Simulation summary

Task: estimate the PET-OMat-S (machine-learned potential) result for rhombohedral In3GaAsSb3 (R3m).
Answer: G_Hill 19.50 GPa, Hill Young's modulus EH 50.19 GPa, single-crystal elastic constant C11 69.93 GPa, single-crystal elastic constant C12 27.26 GPa, single-crystal elastic constant C13 20.95 GPa and single-crystal elastic constant C33 74.77 GPa

Task: estimate the PBEsol result for tetragonal Sn2GeSiO8 (I-4).
Answer: electron effective mass m* 0.21 m₀

Task: estimate the optPBE-vdW result for tetragonal Hf4MnFe3 (P4/mmm) (P = 8 GPa).
Answer: density of states N(E) averaged over approximately EF ± 0.2 eV 0.562 states/eV per atom and maximum local spin moment 0.001 Bohr magnetons

Task: estimate the PBEsol result for rhombohedral Cd2Zn3S2Te3 (R3m).
Answer: V/N 26.6 Å³/atom

Q: What does PBEsol give for tetragonal Ce2Ni4InSi3 (P-4m2)?
A: The V/N is 15.9 Å³/atom.

Q: What does PBEsol give for tetragonal Co4Pt5In (P4/mmm)?
A: The ΔHf is -0.07 eV per atom.

Task: estimate the MACE-MPA-0 (machine-learned potential) result for YFe2Ge2 (I4/mmm).
Answer: V/N 16.0 Å³/atom

Q: What does PET-OMAD-S+D3(BJ) (machine-learned potential) give for rhombohedral ZnBi2Te (R3m)?
A: The G_Hill is 15.28 GPa, the Hill Young's modulus EH is 40.67 GPa, the single-crystal elastic constant C11 is 59.90 GPa, the single-crystal elastic constant C12 is 31.25 GPa, the single-crystal elastic constant C13 is 27.10 GPa and the single-crystal elastic constant C33 is 70.29 GPa.

Task: estimate the PBEsol result for tetragonal Zn2BiI (P4/mmm).
Answer: frequency of the lowest Γ-point optical mode (negative values denote imaginary frequencies) 22.51 cm^-1

Q: What does PBEsol+DMFT give for tetragonal HfVO4 (I-4m2) (in the unit cell of HfSnO4)?
A: The maximum PM-phase persistent d-shell moment is 0.987 Bohr magnetons and the largest instantaneous d-electron local moment is 1.553 Bohr magnetons.

Task: estimate the AM05 result for tetragonal LaZnGa3 (I-4m2) (+5.4% [100]/[001] shear strain).
Answer: density of states N(E) averaged over approximately EF ± 0.2 eV 0.264 states/eV per atom

Task: estimate the rev-vdW-DF2 result for orthorhombic ordered Mg0.25Cd0.75Te (Pmm2).
Answer: calculated energy band gap 0.92 eV